Calculated properties

SiPtO4 [I4_1md] was studied in vdW-DF2 (remark: doubtful: it includes the strain energy of another functional's geometry), where its E_form equals -1.59 eV atom⁻¹.
Within r2SCAN meta-GGA, AlTlCu2S4 [I-42m] is found to have an E_form of -0.66 eV atom⁻¹.
Within WC, Ti3HfC3N [Amm2] (remark: doubtful: it includes the strain energy of another functional's geometry) is found to have an E_form of -1.29 eV atom⁻¹.
Within r2SCAN meta-GGA, Cu3Ga [Pm-3m] is found to have an E_form of -0.10 eV atom⁻¹.
Al4MoTi3 [C2] was studied in HSE06 hybrid DFT (remark: doubtful: it includes the strain energy of another functional's geometry), where its E_form equals -0.32 eV atom⁻¹.
CsRb3Te2 [P-4m2] was studied in HSE06 hybrid DFT (remark: doubtful: it includes the strain energy of another functional's geometry), where its E_form equals -1.12 eV atom⁻¹.
In4Cu2Fe [I4/mmm] was studied in r²SCAN+rVV10 (remark: not the ground state), where its E_form equals 0.09 eV atom⁻¹.
Cd2Pd [P-3m1] was studied in vdW-DF3-opt2, where its E_form equals -0.17 eV atom⁻¹.